{"formula": "In3Sb2P", "sg": "#119", "xc": "WC", "remark": "doubtful: it includes the strain energy of another functional's geometry", "energy of mixing from InSb and InP in the F-43m structure [meV/atom]": 41.81}